DFT results

## gas-phase reaction In(triaz)3 → In(triaz)2 + triaz, triaz: 1,3-diisopropyltriazenido
PBE0-D3(BJ) results
In-L bond length in the reactant (L = leaving ligand, bound through N): 2.260 Å
total Wiberg-Mayer bond order to the leaving ligand: 0.89
q_Bader(LG), reactant (LG = leaving group): -0.59 e
electronic bond dissociation energy without fragment relaxation: 364 kJ mol⁻¹

## amorphous In-Ga-Zn oxide (In:Ga:Zn = 2:1:1), O atom (bonded to 2 In and 2 Zn; 3.52 Å from the defect) at an O vacancy (charge +2; the missing O was bonded to 1 In, 1 Ga and 2 Zn; nearest metals Zn at 1.9 Å, In at 2.4 Å, Zn at 2.8 Å, Ga at 2.8 Å and Ga at 3.6 Å)
HSE06 on r2SCAN geometries results
remark: such values missed their lab check; a learned potential made the glass; includes a lasting rearrangement of the glass
C_Q(¹⁷O): 1.71 MHz

## (001) CuCl₂ surface, reaction Cu(NMe3)* + NMe3(g) → Cu(NMe3)2* at a top Cu atom (originally bonded to 4 Cl), 1.67 nm² cell
RPBE//r2SCAN+rVV10 results
remark: not checked against measurements; a lower magnetic state may exist; a state may be metastable; its electronic state is in doubt
ΔE of ligand uptake: 0.39 eV

## diamond cubic Si, Nb in an interstitial position, net spin 3 μB at charge +2 and 2 μB at charge +1
HISS results
remark: this method missed its lab check
E(2+/+) - E_VBM: 0.44 eV
E_CBM - E(2+/+): 0.98 eV
measured: Si (Fd-3m): defect level above the valence band = 0.18 eV (single crystal, for Nb, double donor, interstitial, DLTS)